DFT results

bimolecular gas-phase exchange TaF5 + SiCl(CH3)3 → TaClF4 + SiF(CH3)3 / PBE0-D3(BJ)//ωB97X-D3(BJ) (remark: not checked against measurements) / activation enthalpy at 298 K (from separated reactants, singlet path) 33.1 kJ/mol